First-principles data

Task: estimate the rev-vdW-DF2 result for the reaction Sc(N(CH3)2)3* → Sc(N(CH3)2)2* + N(CH3)2* on Al/Sc-terminated Al3Sc(111) precovered with 5.4 C2H5 per nm² (2.03 nm² cell) (remark: the layer rearranges into a higher form than its reference, and a lower one may exist).
Answer: dTS(Sc-N), breaking bond 3.21 Å, magnitude of the imaginary frequency at the transition state in the rigid-slab approximation 4 cm^-1, net charge on the adsorbate at the saddle point (Bader partitioning) -0.08 e and ZPE correction to the forward barrier 0.04 eV